| Crystal | Case | Theory | Nearest-neighbor Ir-S distance (charge state +2) [Å] | Ir off-site displacement, q = +2 [Å] | Nearest-neighbor Ir-S distance (charge state 0) [Å] | Ir off-site displacement, q = 0 [Å] | Nearest-neighbor Ir-S distance (charge state -1) [Å] | Ir off-site displacement, q = -1 [Å] |
|---|---|---|---|---|---|---|---|---|
| zinc-blende ZnS | Ir(Zn) | r2SCAN meta-GGA | 2.28 | 0.05 | 2.38 | 0.02 | 2.33 | 0.35 |